Formula	Space group	Theory	Result
Sc4FeIn3	P4/mmm	r2SCAN meta-GGA	electrons per atom (filled shells, In 5p) 2.5; band centre from the Fermi level (filled shells, In 5p) -2.54 eV
triclinic C14Cl10	P-1, triclinic	r2SCAN+rVV10	electrons per atom (filled shells, C 2p) 2.8; electrons per atom (filled shells, Cl 3p) 5.0; band centre from the valence band top (filled shells, Cl 3p) -3.99 eV
Ru4Al3B2	P4/mmm	r2SCAN meta-GGA	electrons per atom (filled shells, Ru 4d) 7.4; band centre from the Fermi level (filled shells, Ru 4d) -3.01 eV; electrons per atom (filled shells, Al 3p) 1.9; band centre from the Fermi level (filled shells, Al 3p) -4.54 eV; electrons per atom (filled shells, B 2p) 2.4; band centre from the Fermi level (filled shells, B 2p) -4.80 eV
tetragonal LaAu2GeSi	I4mm, tetragonal	r2SCAN meta-GGA	electrons per atom (filled shells, La 5d) 2.2; band centre from the Fermi level (filled shells, La 5d) -2.86 eV; electrons per atom (filled shells, La 4f) 0.2; band centre from the Fermi level (filled shells, La 4f) -2.04 eV; electrons per atom (filled shells, Au 5d) 9.6; band centre from the Fermi level (filled shells, Au 5d) -5.35 eV
monoclinic Hg2Ge2AsP3	C2, monoclinic	r2SCAN meta-GGA	electrons per atom (filled shells, Hg 5d) 9.9; band centre from the valence band top (filled shells, Hg 5d) -7.33 eV; electrons per atom (filled shells, Ge 4s) 1.3; band centre from the valence band top (filled shells, Ge 4s) -10.12 eV; electrons per atom (filled shells, Ge 4p) 2.4; electrons per atom (filled shells, As 4s) 1.7
orthorhombic K2BrClF8	Immm, orthorhombic	r2SCAN meta-GGA	electrons per atom (filled shells, K 3p) 6.0; band centre from the valence band top (filled shells, K 3p) -11.13 eV; electrons per atom (filled shells, Br 4p) 3.3; band centre from the valence band top (filled shells, Br 4p) -3.99 eV; electrons per atom (filled shells, Cl 3p) 3.4; band centre from the valence band top (filled shells, Cl 3p) -5.05 eV
Rb4NaNp3O12	I4/mmm	r2SCAN+U	electrons per atom (filled shells, O 2p) 4.6; band centre from the valence band top (filled shells, O 2p) -1.98 eV
tetragonal Sr2Au3Ga4Al	P-4m2, tetragonal	r2SCAN meta-GGA	electrons per atom (filled shells, Al 3p) 2.3; band centre from the Fermi level (filled shells, Al 3p) -3.49 eV
ZrZnAl4	Cmmm	r2SCAN meta-GGA	electrons per atom (filled shells, Zr 4d) 3.7; band centre from the Fermi level (filled shells, Zr 4d) -2.30 eV; electrons per atom (filled shells, Zn 3d) 9.9; band centre from the Fermi level (filled shells, Zn 3d) -7.70 eV; electrons per atom (filled shells, Al 3p) 2.2; band centre from the Fermi level (filled shells, Al 3p) -4.16 eV
orthorhombic SrYAgTe3	Cmcm, orthorhombic	r2SCAN+rVV10	electrons per atom (filled shells, Ag 4d) 9.9; band centre from the valence band top (filled shells, Ag 4d) -4.47 eV; electrons per atom (filled shells, Y 4d) 1.9; electrons per atom (filled shells, Te 5s) 1.8; band centre from the valence band top (filled shells, Te 5s) -10.91 eV; electrons per atom (filled shells, Te 5p) 4.9
YAuSb	P63/mmc	r2SCAN meta-GGA	electrons per atom (filled shells, Sb 5p) 3.9; band centre from the Fermi level (filled shells, Sb 5p) -3.76 eV
rhombohedral Sr3Ga2(SeO3)6	R-3c, rhombohedral	r2SCAN meta-GGA	electrons per atom (filled shells, O 2p) 4.9; band centre from the valence band top (filled shells, O 2p) -2.51 eV
SrIn2UBr8	P-1	r2SCAN+U	electrons per atom (filled shells, Br 4p) 5.4; band centre from the valence band top (filled shells, Br 4p) -2.29 eV
Mg2Cu2In	P4/mbm	r2SCAN meta-GGA	electrons per atom (filled shells, Cu 3d) 9.8; band centre from the Fermi level (filled shells, Cu 3d) -3.36 eV; electrons per atom (filled shells, In 5s) 1.5; band centre from the Fermi level (filled shells, In 5s) -5.79 eV; electrons per atom (filled shells, In 5p) 3.1; band centre from the Fermi level (filled shells, In 5p) -3.03 eV
rhombohedral MnIn4SnSe8	R3m, rhombohedral	r2SCAN+rVV10	electrons per atom (filled shells, Mn 3d) 5.3; band centre from the Fermi level (filled shells, Mn 3d) -3.71 eV; electrons per atom (filled shells, In 5s) 1.0; band centre from the Fermi level (filled shells, In 5s) -6.76 eV; electrons per atom (filled shells, In 5p) 1.6; electrons per atom (filled shells, Sn 5s) 1.8
orthorhombic SrAg5Sn7	Imm2, orthorhombic	r2SCAN meta-GGA	electrons per atom (filled shells, Ag 4d) 9.8; band centre from the Fermi level (filled shells, Ag 4d) -5.22 eV; electrons per atom (filled shells, Sn 5s) 1.7; band centre from the Fermi level (filled shells, Sn 5s) -7.05 eV; electrons per atom (filled shells, Sn 5p) 2.7; band centre from the Fermi level (filled shells, Sn 5p) -3.18 eV
K3NaU3S8	R-3m	r2SCAN+rVV10	electrons per atom (filled shells, K 3p) 6.0; band centre from the valence band top (filled shells, K 3p) -14.28 eV; electrons per atom (filled shells, U 6d) 2.4; electrons per atom (filled shells, U 5f) 2.9; band centre from the valence band top (filled shells, U 5f) -0.97 eV; electrons per atom (filled shells, S 3p) 4.7
tetragonal YRhPO	P4/nmm, tetragonal	r2SCAN meta-GGA	electrons per atom (filled shells, O 2p) 4.9; band centre from the Fermi level (filled shells, O 2p) -4.76 eV
orthorhombic Sc2CuIn3	Pmm2, orthorhombic	r2SCAN meta-GGA	electrons per atom (filled shells, Sc 3d) 1.9; band centre from the Fermi level (filled shells, Sc 3d) -1.56 eV; electrons per atom (filled shells, Cu 3d) 9.7; band centre from the Fermi level (filled shells, Cu 3d) -3.07 eV; electrons per atom (filled shells, In 5s) 1.1; band centre from the Fermi level (filled shells, In 5s) -6.22 eV
C4H8Br2CuN2O4	C2/c	r2SCAN+rVV10	electrons per atom (filled shells, N 2p) 2.2; band centre from the valence band top (filled shells, N 2p) -7.37 eV; electrons per atom (filled shells, H 1s) 0.5; band centre from the valence band top (filled shells, H 1s) -7.30 eV; electrons per atom (filled shells, Cu 3d) 9.3; band centre from the valence band top (filled shells, Cu 3d) -2.03 eV
monoclinic Ba3B10O17Br2	C2/c, monoclinic	r2SCAN meta-GGA	electrons per atom (filled shells, Br 4p) 5.7; band centre from the valence band top (filled shells, Br 4p) -0.55 eV
monoclinic Na3LiPa2Se6	C2/m, monoclinic	r2SCAN+rVV10	electrons per atom (filled shells, Pa 6d) 2.4; electrons per atom (filled shells, Pa 5f) 1.8; band centre from the valence band top (filled shells, Pa 5f) -1.03 eV; electrons per atom (filled shells, Se 4p) 4.7; band centre from the valence band top (filled shells, Se 4p) -3.02 eV
monoclinic Ba5LaSe6	C2/m, monoclinic	r2SCAN+rVV10	electrons per atom (filled shells, Ba 5p) 6.0; band centre from the Fermi level (filled shells, Ba 5p) -14.43 eV; electrons per atom (filled shells, La 5d) 1.9; electrons per atom (filled shells, La 4f) 0.2; band centre from the Fermi level (filled shells, La 4f) -3.26 eV; electrons per atom (filled shells, Se 4p) 5.3
cubic BaPt3P3	Pm-3n, cubic	r2SCAN meta-GGA	electrons per atom (filled shells, Ba 5p) 6.0; band centre from the Fermi level (filled shells, Ba 5p) -13.48 eV; electrons per atom (filled shells, Pt 5d) 8.8; band centre from the Fermi level (filled shells, Pt 5d) -4.15 eV; electrons per atom (filled shells, P 3p) 3.7; band centre from the Fermi level (filled shells, P 3p) -4.43 eV